First-principles data

According to r2SCAN+rVV10, (3-aminopropyl)triethoxysilane adsorbed on bare Cu(111) (0.67 intact molecules per nm²) has a deformation energy of the surface of 0.10 eV, a deformation energy of the adsorbate of 0.12 eV, an interaction energy of the deformed adsorbate and surface of -2.07 eV and a nonlocal dispersion term of the adsorption energy of -0.85 eV.
According to ωB97M-V//ωB97X-D3(BJ), the gas-phase dissociation InF(OH)⁺ → In(OH) + F⁺ (remark: not checked against measurements) has a dissociation energy at 0 K of 11.96 eV.
According to DD-PBE0 on HSE06 geometries, the Oᵢ defect in ordered Hf₀.₅Zr₀.₅O₂ (space group No. 7) (polar orthorhombic phase, Hf and Zr in alternate (001) planes, charge +1, spin 1/2, about C1 symmetry, nucleus: Zr with 7 O at 2.03 to 2.28 Å, 4.57 Å from the atom with the most spin) (remark: this charge is never the stable one) has a quadrupole coupling eQVzz/h of ⁹¹Zr of 17.8 MHz and a net spin on the atom (in its Voronoi cell) of 0.002 electrons.
At the HSE06 ΔSCF on r2SCAN+rVV10 geometries level, a surface Al atom (bonded to H and 3 N; 0.1 Å above the adsorbate-free surface's top heavy atom) beside reacted H2 (split into H (on N) and H (on Al)) on bare AlN(10-10) (coverage 1.08 per nm²) (remark: its lab check passed, but had no case like this; its calibration, in a metal, may not carry over; other products may be lower) shows a core-level Al 2p3/2 binding energy (from the vacuum level of the adsorbate-free surface, calibrated to one measured line) of 77.12 eV.
According to r2SCAN on r2SCAN+rVV10 geometries, a surface Si atom (bonded to 4 O, and to N of the adsorbate; 1.5 Å below the adsorbate-free surface's top heavy atom) beside intact adsorbed trisilylamine on dried amorphous SiO₂ substrate with exposed, strained silicon sites and 1.4 × 10¹⁴ free OH groups per cm² (coverage = 0.69/nm2) (remark: one small patch, and a learned potential made the glass; the surface is metastable, as it has a lower form; at best metastable, as a reacted form is lower) has a Bader charge of Si (ground state) of 3.20 e and a Bader charge of Si (with the core hole, counting its charge) of 3.25 e.
At the r2SCAN-D4/SMD//B3LYP-D4 level, the aqueous-phase scission of the Si-C linkage by H₃PO₄ in the SiF₃-CH₃ cluster representing a low-κ SiCOH dielectric (with 3 extra explicit water molecules and 1 M etchant, via an associative route) (remark: this method missed its lab check; the change with temperature is unreliable) shows a log10 of the Eyring rate per bond in s⁻¹ (80 °C, 1 mol/L of etchant) of -9.6 and a log10 of the Eyring rate per bond in s⁻¹ (160 °C, 1 mol/L of etchant) of -7.5.
According to r2SCAN+rVV10, polar o-Hf₀.₅Zr₀.₅O₂ with 9.38% of the cations replaced by Ti (at zero stress, single quasirandom Zr₁₅Hf₁₄Ti₃O₆₄ supercell without domain walls, tensor axes: 1 long axis, 3 along P (P = 0 in fluorite)) (remark: not checked against measurements) has an elastic constant C11 of 280 GPa, an elastic constant C22 of 374 GPa, an elastic constant C33 of 365 GPa, an elastic constant C23 of 106 GPa, an elastic constant C13 of 59 GPa and an elastic constant C12 of 95 GPa.
At the CCSD(T)//PBE0-D3(BJ) level, the gas-phase reaction Zr(NHiPr)(NMe2)3 → Zr(NH2)(NMe2)3 + propene (remark: not checked against measurements) shows an activation enthalpy at 298 K (one step) of 279.7 kJ/mol.
According to scalar-relativistic CCSD(T), an isolated system of one neutral silicon atom and one neutral gold atom (lowest state identified, atoms colliding head-on, vs. initial relative kinetic energy) (remark: not checked against measurements) has a distance of closest approach (at 1000 eV) of 0.578 Å.
At the RPBE-D3(0) on r2SCAN+rVV10 geometries level, one H2 molecule on free-standing monolayer h-BN with a divacancy (remark: r2SCAN+rVV10 missed its lab check on the few such cases measured; bonds of the sheet break open; one such state, which may not be the lowest) shows an energy relative to the free gas (dissociated and chemisorbed) of -3.45 eV.
According to HSE06+rVV10 on r2SCAN+rVV10 geometries, single Ga atom on freestanding pristine monolayer 1H-MoSe₂ (remark: not checked against measurements) has a barrier to pass through the sheet from where it lands of 2.93 eV.
At the HSE06 level, interstitial W in alpha-Al2O3 (space group R-3c) (charge +1, spin 1/2, about Ci symmetry, nucleus: W with 6 O at 2.13 to 2.15 Å and 2 Al at 2.28 Å, part of the defect and with the most spin) (remark: transition-metal guests' couplings missed their lab check; much of the isotropic part may be the PAW potential's error; the PAW potential made test molecules' isotropic parts too large; the orbital term is left out, and may be large; the isotropic part lacks core polarization; in a test radical the isotropic part was over 25% off the all-electron value) shows an isotropic ¹⁸³W hyperfine coupling a of -186 MHz.
According to LDA on PBEsol geometries, oxygen atoms inserted at random interstitial positions in WSi₂ (space group No. 139) (12.2 defects per 100 lattice sites) has a density of states at the Fermi level of 0.17 states/(eV atom).
According to LDA, perovskite-structured BaTiO₃ with 1 vacancy on the Ba sublattice and 1 on the O sublattice per 8 f.u. (lowest-energy configuration found, zero stress, space group Cm, pseudocubic axes with a ≤ b ≤ c) (remark: the same calculation in r2SCAN+rVV10 missed its lab check; the cell is polar, so this may be a frozen ferroelectric's response) has a soft-mode frequency along a of 68 cm-1, a soft-mode frequency along b of 68 cm-1, a soft-mode frequency along c of 161 cm-1, a soft-mode share of the ionic permittivity along a of 0.21, a soft-mode share of the ionic permittivity along b of 0.21 and a soft-mode share of the ionic permittivity along c of 0.12.
At the harmonic transition-state theory on optB88-vdW//rev-vdW-DF2 level, the elementary step AlH(CH₃)Cl* + * → AlHCl* + CH₃* on Al-terminated Al₃Ta(110) (remark: the same calculation in rev-vdW-DF2 missed its lab check on barriers) shows a log10 of the forward rate constant in s⁻¹ (200 °C) of 4.6, a log10 of the forward rate constant in s⁻¹ (300 °C) of 6.0, a log10 of the forward rate constant in s⁻¹ (400 °C) of 7.0, a log10 of the backward rate constant in s⁻¹ (300 °C, per site at unit coverages) of 11.2 and a log10 of the reaction probability per collision from the gas (300 °C) of 0.0.
According to r2SCAN on r2SCAN+rVV10 geometries, one HCl molecule in organosilicate glass (SiCOH) with one methyl group to three Si (modelled as Si30C10O55H30) (at one cell's lowest site, centred 2.93 Å from the nearest atom of the undisturbed glass, closest contact H to O 1.93 Å) (remark: not checked against measurements; the glass is a bond-switching model) has a solution energy (from the free gas, negative if bound) of -0.23 eV.